DFT results

[HSE06 on r2SCAN geometries] InGaZnO4 (amorphous), O atom (bonded to 2 In, 1 Ga and 1 Zn; 2.97 Å from the defect) at an O vacancy holding one H (charge -1; as H on metal; the missing O was bonded to 3 In and 1 Zn; nearest metals Zn at 1.7 Å, In at 2.0 Å, In at 2.3 Å, In at 2.3 Å and Zn at 3.0 Å) (remark: such values missed their lab check; a learned potential made the glass; it may ionize in a larger cell; metals trap two of the electrons, and in HSE06 such forms are almost never as stable as charge +1): ¹⁷O QCC (C_Q) = 1.80 MHz